With PBEsol, we obtain for InBP2 (11-20) (R3m) (3.6 Å film) a surface energy of 0.2 J/m2.
As measured, TiO2 (brookite, Pbca) has a mean surface energy of 1 J/m² (calorimetry). With SevenNet-l3i5 (machine-learned potential), we obtain for the (010) surface of brookite TiO2 (Pbca) (9.2 Å film) a surface energy of 0.8 J/m2.
Calculations on Li4CdP2 (11-20) (R-3m) (10.9 Å film) with PBE yield a surface energy of 0.5 J/m2.
With PBEsol, we obtain for NaLi6Sc (10-10) (R-3m) (4.3 Å film) a surface energy of 0.6 J/m2.